Computed values

beta-Si3N4 (P63/m), Ge on Si's site next to Si on N's site, in its lowest form at each charge by DFT-HSE06 (remark: not checked against measurements) => charge-state -1 relaxation volume, Fermi level pinned to the valence band edge 12.4 Å3, defect relaxation volume in charge state -1 at EF = E_CBM 10.2 Å3, dΔE_f/dε for (001) in-plane biaxial strain (positive in tension), q = -1, εF = 0 at the VBM -260 meV/%, strain derivative of the defect formation energy for uniaxial stress along [100] (tensile strain positive), charge state -1, EF at the VBM, minimum over defect orientations -228 meV/%, upper limit over orientations of the formation energy vs. tensile strain slope, uniaxial stress along [100], charge -1, Fermi energy at the valence band edge 115 meV/%